First-principles data

Task: estimate the r2SCAN+D3(BJ) result for a sheet of InGaSSe2 [R3m] (3 layers).
Answer: mean distance to the nearest neighbour 2.431 Å, height between the outermost atoms 25.19 Å and mean spacing of the layers 9.464 Å

Task: estimate the r2SCAN result for a (010)-oriented orthorhombic InGaSb2 surface [#31] (d_slab = 18.0 Å).
Answer: mean distance to the nearest neighbour 2.707 Å, distance between the film's outermost nuclei 16.04 Å and shortest distance between two atoms 2.666 Å

Task: estimate the PBEsol result for a (11-20)-oriented hexagonal Fe surface [#191] (d_slab = 7.6 Å) (remark: doubtful).
Answer: mean distance to the nearest neighbour 2.279 Å, distance between the film's outermost nuclei 5.904 Å and shortest distance between two atoms 2.204 Å

Q: What does PBEsol give for a (111) film of ThPb3 (thickness ~11 Å, Sn replacing the outermost Pb atoms)?
A: The mean distance to the nearest neighbour is 3.249 Å, the height between the outermost atoms is 8.425 Å and the distance from a replaced site to the nearest atom of the rest of the film is 3.416 Å.

Q: What does PBEsol give for a (11-20)-oriented rhombohedral Co3Ni2 surface [#166] (d_slab = 3.7 Å)?
A: The mean distance to the nearest neighbour is 2.305 Å, the distance between the film's outermost nuclei is 2.293 Å and the shortest distance between two atoms is 2.239 Å.

Q: What does PBEsol give for a (110) film of YPd2Sn (about 7 Å thick, with Au for the outermost Pd)?
A: The mean distance to the nearest neighbour is 2.873 Å, the height between the outermost atoms is 5.005 Å and the distance from a replaced site to the nearest atom of the rest of the film is 2.881 Å.

Task: estimate the r2SCAN result for a (010)-oriented monoclinic Sn5BiSe6 surface [#12] (d_slab = 6.2 Å).
Answer: mean distance to the nearest neighbour 2.944 Å, distance between the film's outermost nuclei 4.044 Å and shortest distance between two atoms 2.937 Å

Task: estimate the PBEsol result for a (100)-oriented orthorhombic Cr5Al surface [#65] (d_slab = 8.2 Å) (remark: doubtful).
Answer: mean distance to the nearest neighbour 2.432 Å, distance between the film's outermost nuclei 6.500 Å and shortest distance between two atoms 2.384 Å